Computed values

Na6ZnSe3S (P63mc) was studied in DFT-LDA (remark: doubtful: it includes the strain energy of another functional's geometry), where its energy of mixing from Na6ZnSe4 and Na6ZnS4 in the P63mc structure equals 2.869 meV/atom.